{"formula": "HfO2", "case": "recoiling O atom, monoclinic baddeleyite structure, axes a < b < c, β = 99°, bonded to 3 Hf, 192-atom cell at 0 K, kicked about 3° off [100], 34° from pointing at a bonded neighbour, on a line that passes 1.1 Å from the O atom 2.8 Å ahead", "xc": "r2SCAN molecular dynamics", "maximum PKA displacement at a recoil energy of 11.9 eV [Å]": 1.88, "maximum PKA displacement at a recoil energy of 14.3 eV [Å]": 2.40, "maximum PKA displacement at a recoil energy of 17.2 eV [Å]": 2.71, "maximum PKA displacement at a recoil energy of 20.6 eV [Å]": 3.13, "maximum PKA displacement at a recoil energy of 24.8 eV [Å]": 3.49, "maximum PKA displacement at a recoil energy of 27.1 eV [Å]": 4.79}